We ran HSE06 on r2SCAN geometries on an O atom (bonded to 1 In and 2 Ga; 3.04 Å from the defect) at an O vacancy holding one H (charge +1; as H on metal; the missing O was bonded to 1 In, 1 Ga and 1 Zn; nearest metals In at 1.7 Å, Ga at 2.1 Å, Zn at 2.2 Å, Zn at 2.8 Å and Ga at 3.0 Å) in a-InGaZnO4 obtained at a quenching rate of 3 K ps⁻¹ (remark: such values missed their lab check; a learned potential made the glass) and found that its quadrupole coupling C_Q of ¹⁷O is 4.86 MHz.